Simulation summary

YSc2Pd4Zn in R-3m, (11-20) surface, 11.4 Å film by r²SCAN => specific surface energy 1.25 J m-2
monoclinic Pb4S4SeSn(0 1 0) surface in No. 8, film 4.2 angstroms in thickness by PBEsol => specific surface energy 0.25 J m-2
monoclinic FeAsO4 in P21/c, (010) surface, 12.2 Å film by HISS (remark: not the ground state) => largest atomic spin magnetic moment 4.160 μB
orthorhombic Co2CuF8Sr in No. 65 by HISS => computed bandgap 4.36 eV
tetragonal Au2Ca2La in No. 127 by PET-OMat-S (machine-learned potential) => elastic stiffness c44 22.54 GPa, Poisson's ratio from the Hill-averaged bulk and shear moduli 0.345, isotropic aggregate VP 2.975 km/s, polycrystalline transverse sound velocity 1.448 km/s, θD^el 158.6 K
monoclinic barium molybdate(1 0 0) surface in No. 11, film 13.8 angstroms in thickness by PBEsol => VBM depth below vacuum 6.18 eV
Ta4Pt4AlIn3 in P-43m by HSE06 => ρ_calc 13.30 g/cm^3, average nearest-neighbor distance ⟨dNN⟩ 2.645 angstrom, unit-cell parameter a 6.164 angstrom, avg. distance from Al to its 4 NNs 2.597 angstrom, avg. distance from In to its 4 NNs 2.694 angstrom
SnGe3 in P2/m, (100) surface, 20.5 Å film, hydrogen-capped by MS-B86bl => DOS near EF (about ±0.2 eV) 0.022 states/eV per atom
trigonal AgCu2Sb2Sr in No. 164, K substitutional on Sr, 1 out of 4 by r2SCAN+D3(BJ)+SOC => DOS near EF (about ±0.4 eV) 0.382 states/eV per atom
cubic IrRh6Sc in No. 225, Lu substitutional on Sc, 1 out of 4 by BLYP => DOS near EF (about ±0.4 eV) 0.938 states/eV per atom
trigonal GeSeSnTe in No. 156, neutral Ge-on-Te antisite (site 2 of 3), 48-atom simulation cell by r²SCAN => average outward breathing displacement of the defect's nearest neighbours -0.329 angstrom, largest atomic shift in the host crystal 0.347 angstrom
Ta3Mo in P4/nmm, (100) surface, 9.7 Å film by r²SCAN => specific surface energy 3.15 J m-2
rubidium hafnium chloride, film, in (10-11) orientation,, roughly 12 Å in thickness, a {111} face of the cubic parent, outermost rubidium substituted with thallium by HSE06 => computed bandgap 5.22 eV
rhombohedral Co3Hf2Sc2 in No. 166, Nb substitutional on Sc, 1 out of 8 by r2SCAN-L => DOS near EF (about ±0.4 eV) 0.690 states/eV per atom
CdHg3Te4 in R3m, (11-20) surface, 6.9 Å film by PBEsol => specific surface energy 0.21 J m-2
La2PtCu3Al4 in P-4m2, Tl substituting for Al (site 2 of 3), 1 in 16 by r²SCAN => unit-cell parameter a 4.307 angstrom, c lattice constant 10.31 angstrom, average bond length at the dopant site (4 nearest neighbors) 2.655 angstrom, change in average atomic volume 1.141 %